PtZnGe₄N₄ (P4₂/mcm) / DFT (PBEsol) / hole mass (harmonic mean over directions): 1.529 m_e
Ca₂AgAlTe₄ (I4̄2m) / MVS / hole mass (harmonic mean over directions): 2.282 m_e